Computed values

## (101) surface of α-cristobalite SiO₂ with 4.9 Q³ silanols/nm², band of the umbrella of CH3 bonded to C (one mode per cell) at the reacting site before the step O-Hf(NEtMe)(OH)2* + H2O → O-Hf(OH)3* + HNEtMe (earlier: Hf(NEtMe)4 binds at O-H and loses NEtMe as HNEtMe, then H2O replaces the grafted group's NEtMe with OH, releasing HNEtMe (twice)), in-plane cell area of 1.6 nm²
rev-vdW-DF2 results
remark: such values missed their lab check in r2SCAN+rVV10
harmonic frequency ω: 1350 cm^-1